DFT results

Crystal  Symmetry  Case  Theory  Remark  Result  experiment
bixbyite dysprosium oxide  -  As dopant on an O site (As_O)  DD-RSH-CAM  an unsure finite-size correction; the host's gap may be too wide; this method missed its lab check; 4f levels left out  transition level above valence band (+5/+3) 2.89 eV; transition level below conduction band (+5/+3) 3.85 eV  -
4H-silicon carbide  -  Rh dopant on a Si site (Rh_Si), in its lowest form at each charge  hybrid DFT (HSE06)  not checked against measurements  transition level above valence band (0/-1) 2.20 eV; pressure coefficient of the transition level's height above the valence band (0/-1) 7 meV/GPa; pressure coefficient of the transition level's depth below the conduction band (0/-1) -5 meV/GPa  -
W_S in free-standing monolayer 2H-WS2  -  -  r²SCAN+rVV10  such values missed their lab check  transition level above valence band (+1/0) 0.68 eV; transition level below conduction band (+1/0) 1.29 eV; transition level relative to the vacuum level (+1/0) -5.27 eV; transition level above valence band (0/-1) 1.76 eV; transition level below conduction band (0/-1) 0.21 eV; transition level relative to the vacuum level (0/-1) -4.19 eV  -
an extra Zn atom in borosilicate glass with four B to 15 Si  -  mean over cells' lowest sites  PBEsol on r²SCAN geometries  not checked against measurements; the glass is a bond-switching model  transition level above valence band (+2/0) 1.96 eV  -
orthorhombic ordered Hf0.5Zr0.5O2  Cmmm  B interstitial (B_i)  G0W0 from r²SCAN + r²SCAN relaxation energies  a lower state may be missing; an unsure finite-size correction; the carriers may be the host's own; a charge may not be stable; the host's gap may be too narrow; the carriers probably lie mostly on the host's atoms; not converged with the cell's size; not checked against measurements  transition level above valence band (-4/-5) 5.12 eV  -
monoclinic gallium oxide  -  Ca dopant on a Ga site (Ca_Ga), on the 4i site with 6 O neighbours at a mean 2.00 Å  hybrid DFT (HSE06)  a lower state may be missing; the host's gap may be too narrow; not checked against measurements  transition level above valence band (0/-1) 0.73 eV; transition level below conduction band (0/-1) 3.49 eV  -
O2_Se substitutional complex in monolayer 1T-ZrSe2 without substrate  -  -  rev-vdW-DF2  the same atoms are lower as another defect; such values missed their lab check  transition level above valence band (+2/0) -0.84 eV; transition level below conduction band (+2/0) 1.30 eV; transition level relative to the vacuum level (+2/0) -6.60 eV; transition level above valence band (0/-2) 0.28 eV; transition level below conduction band (0/-2) 0.18 eV; transition level relative to the vacuum level (0/-2) -5.48 eV  -
monoclinic hafnium oxide  P2_1/c  vacancy-Sn pair (Vac_O–Sn_Hf), in its lowest form at each charge  DFT (r2SCAN)  not checked against measurements  transition level above valence band (0/-1) 3.93 eV; pressure coefficient of the transition level's height above the valence band (0/-1) 40 meV/GPa; pressure coefficient of the transition level's depth below the conduction band (0/-1) -34 meV/GPa  -
wurtzite cadmium selenide  -  Hf dopant on a Cd site (Hf_Cd)  DD-RSH-CAM + a hydrogenic model with r²SCAN's band mass  spin-orbit coupling matters here, and is left out; less sure for a partly filled d or f shell  transition level above valence band (+2/+1) 2.04 eV; transition level below conduction band (+2/+1) 0.07 eV; transition level above valence band (+1/0) 2.09 eV; transition level below conduction band (+1/0) 0.02 eV  -
substitutional Cr–Se vacancy complex, with Cr at the Mo site, in freestanding monolayer 2H-MoSe2  -  -  dielectric-dependent range-separated hybrid r²SCAN  the defect holds the carrier little better than the perfect sheet does; such values missed their lab check  transition level above valence band (-1/-2) 2.52 eV; transition level below conduction band (-1/-2) -0.09 eV; transition level relative to the vacuum level (-1/-2) -3.46 eV  -
bixbyite In2O3  Ia-3  Si on O's site  hybrid DFT (HSE06)  may be too deep; a charge may not be stable; the host's gap may be too narrow; a less sure level  transition level above valence band (+5/+4) 1.82 eV; transition level below conduction band (+5/+4) 0.79 eV  -
ferroelectric orthorhombic zirconia  -  C dopant on a Zr site (C_Zr)  hybrid DFT (HSE06)  the host's gap may be too narrow  transition level above valence band (0/-2) 4.28 eV; transition level below conduction band (0/-2) 1.25 eV  -
wurtzite aluminum nitride  -  Ru dopant on an Al site (Ru_Al)  r²SCAN with HSE06 band edges  less sure for a partly filled d or f shell; the host's gap may be too narrow  transition level above valence band (-1/-2) 4.41 eV; transition level below conduction band (-1/-2) 1.19 eV  -
h-BN (monolayer, free-standing), defect: I_N  -  -  dielectric-dependent range-separated hybrid r²SCAN  such values missed their lab check  transition level above valence band (+2/+1) 0.57 eV; transition level relative to the vacuum level (+2/+1) -7.27 eV; transition level above valence band (+1/0) 1.52 eV; transition level relative to the vacuum level (+1/0) -6.33 eV; transition level above valence band (0/-1) 6.50 eV; transition level relative to the vacuum level (0/-1) -1.35 eV  -
germanium-I  -  H on a lattice site (H_Ge)  G0W0 from r²SCAN + r²SCAN relaxation energies  an unsure finite-size correction; spin-orbit coupling matters here, and is left out; a less sure level; a charge may not be stable; not converged with the cell's size; not checked against measurements  transition level above valence band (-1/-2) 0.56 eV  -
adatom of H on free-standing monolayer MoS2 (2H) under 2% biaxial compression  -  -  dielectric-dependent range-separated hybrid r²SCAN  such values missed their lab check  transition level above valence band (+1/0) 1.47 eV; transition level below conduction band (+1/0) 1.54 eV; transition level relative to the vacuum level (+1/0) -5.10 eV; transition level above valence band (0/-1) 2.34 eV; transition level below conduction band (0/-1) 0.67 eV; transition level relative to the vacuum level (0/-1) -4.23 eV  -
alpha-quartz silica  -  Hg dopant on a Si site (Hg_Si), net spin 0 μB at charge 0 and 1 μB at charge -1, in a metastable form at charge -1  HISS  this method missed its lab check  transition level above valence band (0/-1) 4.03 eV; transition level below conduction band (0/-1) 4.95 eV  -
ZB indium arsenide  -  Ag interstitial (Ag_i)  HSE06 + a hydrogenic model with r²SCAN's band mass  a lower state may be missing; spin-orbit coupling matters here, and is left out; less sure for a partly filled d or f shell; this method missed its lab check  transition level above valence band (+1/0) 0.43 eV; transition level below conduction band (+1/0) 0.00 eV  -
beta-molybdenum disilicide  P6_222  H interstitial (H_i)  r²SCAN with HSE06 band edges + a hydrogenic model with r²SCAN's band mass  an unsure finite-size correction; this method missed its lab check  transition level above valence band (+1/0) 0.54 eV; transition level below conduction band (+1/0) 0.00 eV  -
InGaZnO4  P2/m  Ga on Zn's site next to a vacancy of O, with its cations ordered, on the O site with 3 In + 1 Zn neighbours at a mean 2.12 Å, net spin 1 μB at charge +2 and 0 μB at charge +1, in a metastable form at charge +1  HISS  one charge is never the lowest (negative U); the pair isn't bound at some charges; this method missed its lab check  transition level above valence band (+2/+1) 2.76 eV; transition level below conduction band (+2/+1) 1.29 eV  -
O2_Se substitutional complex in monolayer 1T-HfSe2 without substrate  -  -  r²SCAN+rVV10  the same atoms are lower as another defect; such values missed their lab check  transition level above valence band (0/-2) 0.51 eV; transition level below conduction band (0/-2) 0.44 eV; transition level relative to the vacuum level (0/-2) -5.39 eV  -
N on O's site in amorphous In-Ga-Zn oxide (In:Ga:Zn = 10:1:1)  -  mean over sites  DFT (r2SCAN)  a learned potential made the glass; not checked against measurements, and a related check on crystals missed  transition level above valence band (+1/-1) 0.77 eV  -
silicon-I  -  Pt on a lattice site (Pt_Si), in its lowest form at each charge  DD-r²SCAN  -  transition level above valence band (+2/+1) 0.06 eV; pressure coefficient of the transition level's height above the valence band (+2/+1) -3 meV/GPa; pressure coefficient of the transition level's depth below the conduction band (+2/+1) -14 meV/GPa  Si (Fd-3m): defect level above the valence band = 0.09 eV (single crystal, for Pt, double donor, +/++, substitutional, DLTS)
N dopant at the O site of amorphous In-Zn-O with cation ratio In:Zn = 5:1  -  at an O site originally bonded to Zn at 2.07 Å, In at 2.16 Å, In at 2.19 Å, In at 2.33 Å  hybrid DFT (HSE06)  a learned potential made the glass; not checked against measurements, and a related check on crystals missed; one site in one model; includes a lasting rearrangement of the glass  transition level above valence band (+1/-1) 1.54 eV  -
CuAu-ordered Ga0.5Al0.5As  -  Ta dopant on a Ga site (Ta_Ga), an ordered alloy  G0W0 from r²SCAN + r²SCAN relaxation energies  spin-orbit coupling matters here, and is left out; less sure for a partly filled d or f shell; not converged with the cell's size; not checked against measurements  transition level above valence band (+2/+1) 0.49 eV  -
Si2ON2  Cmc21  Hf on Si's site  r²SCAN with HSE06 band edges + a polaron self-interaction correction  spin-orbit coupling matters here, and is left out; less sure for a partly filled d or f shell; the host's gap may be too narrow  transition level above valence band (+1/0) 0.49 eV; transition level below conduction band (+1/0) 6.12 eV  -
Si on S's site in free-standing monolayer 1T-SnS2  -  -  rev-vdW-DF2  the same atoms are lower as another defect; such values missed their lab check  transition level above valence band (+2/+1) 0.35 eV; transition level below conduction band (+2/+1) 1.14 eV; transition level relative to the vacuum level (+2/+1) -6.60 eV  -
F_O point defect in suspended monolayer SnO  -  -  dielectric-dependent range-separated hybrid r²SCAN  the defect holds the carrier little better than the perfect sheet does; such values missed their lab check  transition level above valence band (-1/-2) 4.89 eV; transition level below conduction band (-1/-2) 0.73 eV; transition level relative to the vacuum level (-1/-2) -2.17 eV  -
hexagonal lanthanum oxide  -  Sc dopant on a La site (Sc_La)  hybrid DFT (HSE06)  less sure for a partly filled d or f shell; r2SCAN misplaces the host's 4f levels; the carriers may be the host's own; a charge may not be stable; the host's gap may be too narrow  transition level above valence band (+2/0) 0.99 eV; transition level below conduction band (+2/0) 4.29 eV  -
cubic calcium fluoride  Fm-3m  Li dopant on a Ca site (Li_Ca)  hybrid DFT (HSE06)  the host's gap may be too narrow; not checked against measurements  transition level above valence band (0/-1) 1.40 eV; transition level below conduction band (0/-1) 8.05 eV  -
O_ad on free-standing puckered single-layer GeS  -  -  r²SCAN+rVV10 with spin–orbit coupling  the same atoms are lower as another defect; one charge is never the lowest in HSE06 (negative U); an unsure charge correction; such values missed their lab check  transition level above valence band (+2/+1) -0.53 eV; transition level below conduction band (+2/+1) 2.49 eV; transition level relative to the vacuum level (+2/+1) -5.87 eV  -
rhombohedral perovskite lanthanum aluminate  -  Cl dopant on an O site (Cl_O)  DD-RSH-CAM + a hydrogenic model with r²SCAN's band mass  r2SCAN misplaces the host's 4f levels; the host's gap may be too wide; this method missed its lab check  transition level above valence band (+1/0) 6.37 eV; transition level below conduction band (+1/0) 0.01 eV  -